Calculated properties

crystal; space group; theory; DOS near EF (about ±0.4 eV) [states/eV per atom]; ΔE relative to the Cmmm configuration [meV/atom]
tetragonal TaW; I4₁/amd, tetragonal; DFT (PBE); 0.743; 1.820